| Formula | System | Theory | Remark | Result |
|---|---|---|---|---|
| methyl-terminated amorphous SiO2 with residual OH (2.8 Si-CH3 and 1.4 OH per nm²), a model of SiOCH | reaction OH* + APTES → C9H22NO3Si* + H2O (APTES = (3-aminopropyl)triethoxysilane), 1.45 nm² supercell | rev-vdW-DF2//r2SCAN+rVV10 | r2SCAN+rVV10 missed its lab check on barriers; one patch of a glass that a learned potential made; the slab may have a lower form | activation energy E_a referenced to the adsorbed state 1.58 eV; transition-state energy relative to the separated reactants 0.28 eV |
| H/Si(001)-(2×1) | reaction H* + H* → H2(g) (recombinative desorption) with one atom from each of two neighbouring top atoms that aren't dimerised (SiH-H and SiH-H), 2.36 nm² surface cell | rev-vdW-DF2//r2SCAN+rVV10 | r2SCAN+rVV10 missed its lab check on barriers; a lower path may exist | E_a 2.59 eV; reverse barrier from the adsorbed products 2.47 eV |
| otherwise hydrogen-terminated Si(001) 2x1 surface | reaction Si3H8(g) → SiH(SiH3)2* + H* (dissociative adsorption) at the two atoms of one dimer (bare Ge and bare Ge), 2.36 nm² surface cell | r2SCAN+rVV10 | this method missed its lab check on barriers | E_a (relative to the adsorbed state) 0.44 eV; transition-state energy relative to the separated reactants -0.09 eV; ΔE‡_rev 2.02 eV; E_a,overall (largest energy increase from any state to a later one) 0.44 eV |
| Cu(111) (clean surface) | reaction Ru(EtCp)(dmpd) → C14H19Ru* + H* (by C-H scission; Ru(EtCp)(dmpd) = (2,4-dimethylpentadienyl)(ethylcyclopentadienyl)ruthenium), 0.88 nm² supercell | r2SCAN+rVV10 | this method missed its lab check on barriers; crowded by its periodic images | activation energy E_a referenced to the adsorbed state 1.08 eV; transition-state energy relative to the separated reactants -0.08 eV |
| clean (0001) surface of Ru | reaction TiCl2* → TiCl* + Cl* (further dissociation; following TiCl4 → TiCl3* + Cl* and then TiCl3* → TiCl2* + Cl*; the grafted Ti is bonded to four Ru of the surface), 1.01 nm² surface cell | rev-vdW-DF2//r2SCAN+rVV10 | not checked against measurements | E_a 0.69 eV; ΔE‡_rev 0.02 eV |
| amorphous Si3N4 with 4.3 NH2 and 4.3 NH per 100 Å² of surface | reaction N-H* + SiCl4 → N-SiCl3* + HCl, 1.16 nm² supercell | rev-vdW-DF2//r2SCAN+rVV10 | r2SCAN+rVV10 missed its lab check on barriers; includes a surface proton's move; its edge-sharing tetrahedra may be unusually reactive; one patch of a glass that a learned potential made; the slab has a lower form | activation energy E_a referenced to the adsorbed state 0.69 eV |
| hydroxylated m-ZrO2(-111) with 4.5 × 10¹⁴ bridging OH/cm² | reaction C4H9S* + H* → BuSH at a full inhibitor layer of butanethiol (bound by BuSH + OH* → C4H9S* + H2O; 3.0 per nm²), 1.33 nm² supercell | ωB97M-V//r2SCAN+rVV10 | r2SCAN+rVV10 missed its lab check on layers' densities and losses | E_a 1.10 eV; ΔE_rxn to the adsorbed products 1.01 eV; reaction energy to the separated products 2.14 eV; gaseous product desorption energy 1.13 eV |
| Zn2SiO4 in the amorphous state | reaction Si-O + HF → Si-F + H-O of one molecule with one Si-O bond, one typical bond, r(Si–O) = 1.65 Å, CN(attacked Si) = 4 O, CN(leaving O) = 1 Si + 2 Zn, θ at O = 117°, 134° relative to the bond | PBE0-D3(BJ) on r2SCAN+rVV10 geometries | barely checked against measurements; a learned potential made the glass; other bonds change too; probably about 0.2 eV too low, to judge by coupled cluster on molecules; the search is unsure in glasses with a metal; the highest of 3 saddles; includes the molecule's move from another atom, where it may react more easily | transition-state energy above the molecule's lowest state beside the bond 1.01 eV |